DFT results

Mg1 Se2 Sn1 (R-3m), at 2 GPa by DFT-HSE06 → V/N 23.2 Å3/atom
carbon diselenide (CSe2) (C222_1) by r²SCAN-L → V/N 21.1 Å3/atom
zirconium diselenide (ZrSe2) (R-3m) by r²SCAN+rVV10 → V/N 26.4 Å3/atom
C4 V1 W3 (P-6m2) by DFT-r2SCAN → V/N 10.1 Å3/atom
Ga3 In1 P1 Sb3 (P3m1) by PET-OMat-S (machine-learned potential) → V/N 29.3 Å3/atom
Al2 In1 Ni3 (R-3m) by DFT-r2SCAN → V/N 13.9 Å3/atom
RbAuC2 (P42/mmc) by DFT-PBEsol → V/N 26.4 Å3/atom
Mg2Sb2O7 (C2/m) by DFT-r2SCAN → V/N 13.6 Å3/atom
Sb2 Ti1 V5 (P-4m2) by r²SCAN+SOC → V/N 15.2 Å3/atom
Ga5 Hf2 Zn1 (Cmmm) by DFT-r2SCAN → V/N 16.8 Å3/atom
N6 Nb1 Ta5 (P-6) by r²SCAN+SOC → V/N 11.4 Å3/atom
rubidium dichloroiodide (RbICl2) (R-3m) by DFT-HSE06 → V/N 35.3 Å3/atom